DFT results

YAg2Sn3Se6 (space group C2/m) by r²SCAN+rVV10 => imaginary part of the interband dielectric function at 3 eV 17, imaginary part of the interband dielectric function at 5 eV 8.9
AlCu₇La₂ (space group No. 115) by r2SCAN meta-GGA => unscreened Drude ħω_p 4.53 eV, minimum unscreened plasma energy over polarizations 3.22 eV, energy of the lowest plasmon mode 12.03 eV, plasmonic quality factor −ε_1/ε_2 at 633 nm 0.76, solar absorptance at zero transmittance 31 %, visible light transmission (VLT) through a 10 nm film 33 %
dietzeite (Ca₂CrO₄(IO₃)₂·H₂O) by r2SCAN meta-GGA => H–O nearest-neighbor distance 0.97 angstrom, Cr–O nearest-neighbor distance 1.62 angstrom, I–O nearest-neighbor distance 1.80 angstrom, Ca–O nearest-neighbor distance 2.31 angstrom
AcO₂H₂Cl (space group No. 11) by r²SCAN shifted to the HSE06 gap => photon energy hν at the 1 per micron onset of direct absorption 6.47 eV, computed offset of the absorption onset above the band gap 0.08 eV, photon energy hν at the 10 per micron onset of direct absorption 7.57 eV, direct absorption coefficient at 589 nm 0.00 per μm, maximum theoretical PV efficiency for a 0.5-micrometer-thick absorber (direct absorption only) 0.0 %
CuNi₄Ba₂Si₄ (space group No. 12) by r2SCAN meta-GGA => silicon 3p occupation number per atom 3.3, band center ε_3p − E_F of occupied Si states -3.20 eV
YRuGe2 (space group P21/m) by r2SCAN meta-GGA => elastic constant C44 49.3 GPa, elastic constant C55 35.9 GPa, elastic constant C66 38.4 GPa, elastic constant C15 -14.1 GPa, elastic constant C25 18.9 GPa, elastic constant C35 -27.1 GPa
Pd₄Sc₂CaGe₄ (space group No. 71) by r2SCAN meta-GGA => scandium 3d occupation number per atom 1.8, band center ε_3d − E_F of occupied Sc states -2.18 eV, palladium 4d occupation number per atom 9.3, band center ε_4d − E_F of occupied Pd states -3.65 eV, germanium 4s occupation number per atom 1.4, band center ε_4s − E_F of occupied Ge states -9.04 eV
AlLa₅ (space group No. 12) by r2SCAN meta-GGA => La–Al nearest-neighbor distance 3.24 angstrom, smallest lanthanum–lanthanum separation d_min 3.50 angstrom